compound; symmetry; method; electrons per atom (filled shells, Nd 5d); band centre from the valence band top (filled shells, Nd 5d) [eV]; electrons per atom (filled shells, Cu 3d); band centre from the valence band top (filled shells, Cu 3d) [eV]; electrons per atom (filled shells, Ge 4s); band centre from the valence band top (filled shells, Ge 4s) [eV]
CuGe2Nd2O8; Cm, #8; r2SCAN+U; 1.1; -2.94; 9.2; -3.23; 0.6; -7.20